At the r2SCAN+rVV10 on rev-vdW-DF2 geometries level, an ordered monolayer of the phosphonic acid C6H2F5O3P (R-PO(OH)2 → RPO3H* + ½ H2, R = pentafluorophenyl) on bare Pt(111) substrate (3.75 molecules/nm², 2 per cell) (remark: this kind of calculation missed its lab check; such changes were mostly too negative; includes a rearrangement of the surface) shows a work function difference (coated minus uncoated) of -0.47 eV.
According to ωB97X-D3(BJ), an intermediate of the gas-phase ligand exchange IrHF5 + BH3 → IrH2F4 + BH2F (quartet, whose only reacting bonds are the old B-H and the new B-F) has an Ir-F bond length (bond that breaks during the reaction) of 2.37 Å, a Mayer bond order (MBO) of the Ir–F bond cleaved during the reaction of 0.08, a B-H bond length (bond that breaks during the reaction) of 1.29 Å, a Mayer bond order (MBO) of the B–H bond cleaved during the reaction of 0.66, a distance between the Ir and H atoms that become bonded in the reaction of 3.41 Å and a Mayer bond index of the Ir-H bond that the reaction creates of 0.00.
According to harmonic transition-state theory on optB88-vdW//rev-vdW-DF2, the reaction H2O* → OH* + H* on Mo(321) precovered with 10.8 F per nm² (1.11 nm² cell) (remark: the same calculation in rev-vdW-DF2 missed its lab check on clean surfaces' barriers; the barrier may be too high, as the path starts above the reactants' lowest state; the layer rearranges into a higher form than its reference, and a lower one may exist) has a log10 of the rate constant of the forward reaction in s⁻¹ at 200 °C of 4.7, a log10 of the rate constant of the forward reaction in s⁻¹ at 300 °C of 6.0, a log10 of the rate constant of the forward reaction in s⁻¹ at 400 °C of 6.9, a base-10 logarithm of the per-site reverse rate constant in s⁻¹ at 300 °C and unit coverages of 0.0 and a common logarithm of the reaction probability per surface collision from the gas phase at 300 °C, layer blocking not included of -5.4.
At the HSE06 on r2SCAN geometries level, a Zn atom (bonded to 4 O; 3.65 Å from the defect) at interstitial H (charge -1; as a hydroxyl; nearest metals Zn at 2.4 Å, Zn at 2.4 Å, Zn at 2.4 Å, Zn at 2.7 Å and Ga at 2.9 Å) in Ga-Zn-O in the amorphous phase (Ga:Zn at. ratio 1:2) (remark: such values missed their lab check; a learned potential made the glass; it may ionize in a larger cell; metals trap two of the electrons, and in HSE06 such forms are almost never as stable as charge +1; includes a lasting rearrangement of the glass) shows a ⁶⁷Zn NMR quadrupolar coupling parameter C_Q of 30.5 MHz.
According to PBEsol ΔSCF on r2SCAN+rVV10 geometries, a surface Ga atom (bonded to 3 O, and to O of the adsorbate; 0.4 Å below the adsorbate-free surface's top heavy atom) beside intact adsorbed acetic acid on pristine β-Ga2O3(010) (adsorbate coverage of 0.73 per nm²) (remark: its lab check passed, but had no case like this; the surface is metastable, as it has a lower form; its calibration, in a metal, may not carry over; at best metastable, as a reacted form is lower; a bond of the surface opens) has a Ga 2p3/2 BE (vs. E_vac of the adsorbate-free surface, one-point calibration to experiment) of 1123.15 eV.
At the r2SCAN on HSE06 geometries level, a rhodium substitutional on aluminum (RhAl) in α-aluminium oxide (space group R-3c, rhombohedral) (charge -2, spin 1, about C3 symmetry, nucleus: Al with 6 O at 1.91 to 1.93 Å, 2.66 Å from the atom with the most spin) (remark: the isotropic part lacks core polarization) shows an isotropic component of the aluminum-27 hyperfine interaction of -2.83 MHz and a ²⁷Al anisotropic hyperfine constant b (A∥ = a + 2b) of 0.78 MHz.
According to one-shot HSE06 on r2SCAN+rVV10 orbitals and geometries, an unsupported 6-cation-layer (100) slab cleaved from ferroelectric o-Hf0.5Zr0.5O2 (Pca21) (polar axis c, Hf and Zr in alternating planes, 1×2 cell, bare, doped with 1 Mg for Hf and 1 O vacancy per 51 Å² cell, dopants in the second cation layer at the face with the lower vacuum level before doping) (remark: not checked against measurements) has a Mg doping energy relative to NaCl-structure MgO as reactant and monoclinic HfO2 as product of 0.668 eV per Mg.
At the HSE06+D3(BJ)//r2SCAN+rVV10 level, the clean m-WO3(001) surface with an adsorbed Mo_2 cluster (putative global minimum, unreacted with the surface) (remark: the same calculation in r2SCAN+rVV10 missed its lab check; may include a change of the surface itself) shows an E_bind per atom, free-atom reference (positive = stable) of 3.49 eV.
At the r2SCAN+rVV10 level, Sr-doped polar orthorhombic Hf0.5Zr0.5O2 (Pca2₁) with Sr on 6.25% of cation sites and charge-compensating vacancies on 3.12% of O sites ((111) film, 0% biaxial strain, Hf15Zr15Sr2O62 SQS cell, homogeneous polarization switching with polar and spacer layers interchanged) (remark: not checked against measurements) shows an activation barrier for ferroelectric switching of 59.5 meV per formula unit, an energy difference between the reversed and initial states at fixed dopant positions of 55.3 meV per formula unit, a half of the polarisation reversal 2P_s along the c-axis of 43.4 μC/cm² and an out-of-plane P_s of 25.2 μC/cm².
According to G0W0@ωB97X-D3(BJ)//ωB97X-D3(BJ), gaseous In(NEtMe)3 (name: tris(ethylmethylamido)indium) (remark: not checked against measurements) has an IE of occupied level 20, numbered from the top with degenerate levels merged of 21.1 eV, an IE of occupied level 21, numbered from the top with degenerate levels merged of 23.4 eV, an IE of occupied level 22, numbered from the top with degenerate levels merged of 23.8 eV, an IE of occupied level 23, numbered from the top with degenerate levels merged of 24.0 eV, an IE of occupied level 24, numbered from the top with degenerate levels merged of 24.0 eV and an IE of occupied level 25, numbered from the top with degenerate levels merged of 27.0 eV.
At the r2SCAN meta-GGA level, boron-doped GaSb (F-43m) with a dopant concentration of 5.5×10²⁰ atoms/cm³ (3.12% of the gallium replaced) (neutral dopants in a periodic supercell, lattice constants fixed at the undoped r2SCAN+rVV10 values, without SOC) (remark: not checked against measurements) shows a number of free carriers each dopant contributes to the host bands of 0.00.
At the r2SCAN molecular dynamics level, the Sb recoil in antimony tritelluride (tetradymite structure, PKA bonded to 6 Te, 140-atom supercell at 0 K, r2SCAN+rVV10 lattice, recoil along [-0.38 -0.62 1 0.15], 31° from the nearest bond direction, impact parameter 1.5 Å with the Te atom 2.6 Å ahead, single trajectory at 7.57 eV recoil energy) (remark: an atom ends near the limit at which its site counts as vacant) shows a number of surviving Sb vacancies of 1 and a number of surviving Te vacancies of 0.00.
According to r2SCAN+rVV10, the reaction O-SiH2(OH)* + H2O → O-SiH(OH)2* + H2 (co-reactant's ligand exchange; following O-H* + SiH2(NEt2)2 → O-SiH2(NEt2)* + HNEt2 and then O-SiH2(NEt2)* + H2O → O-SiH2(OH)* + HNEt2; the grafted Si is bonded to one O of the surface) on low-cristobalite SiO2(101) carrying 4.9 single (Q³) SiOH groups per 100 Å² (1.63 nm² surface cell) has a ΔZPE (adsorbed reactants → transition state) of -0.13 eV, a ΔZPE (separated reactants → transition state) of -0.02 eV, a ΔE_ZPE for reactant adsorption before reaction of 0.11 eV and a zero-point vibrational energy (ZPVE) correction to the energy of reaction, from separated reactants to separated products of -0.12 eV.
At the B3LYP-D4/C-PCM level, the second intermediate in the aqueous cleavage of the Ti-N bond of TiF3-NHTi(OH)3 (a cluster model of the oxidised surface of a nitride of Ti) by HO2⁻ (keeping its O-O bond) (3 further explicit waters, etchant at 1 mol/L, a path on which the metal first binds the new group; at this point: with the bond whole and a new group other than water on the metal) shows an interatomic distance r(Ti-N) for the bond to the departing group of 2.174 Å.
According to r2SCAN with a full core hole, an O atom (neighbours Ga at 1.80 Å (which has 4 O), Ga at 1.89 Å (4 O), Zn at 2.14 Å (5 O)) in amorphous phase of In-Ga-Zn-O with 2:3:1 cation stoichiometry (pristine, quenched model 7, 1 eV broadening, energies calibrated against the measured ZnO peak) (remark: such values missed their lab check; a learned potential made the glass) has an O K-edge XANES onset energy at σ = 0.25 Mb of 532.14 eV, an O K-edge XAS intensity-weighted average energy (IWAE, 528–548 eV) of 538.57 eV, a X-ray absorption peak energy E_p (O K edge, 1st of 3 peaks) of 534.4 eV, a position of the 2nd of 3 oxygen K-edge absorption peaks of 537.6 eV and an energy of the 3rd of 3 peaks in the O K-edge XAS spectrum of 545.2 eV.
At the DFT (PBEsol) level, the band of the In-O stretch of O bonded to In and Mo (one mode per cell) at the reacting site after the step MoO2Cl2 → MoO2Cl* + Cl* on bare (110) facet of InP (1.5 nm² supercell) (remark: the product may have lower forms) shows a mean bond length ⟨r⟩ of the stretching bonds of 2.418 Å.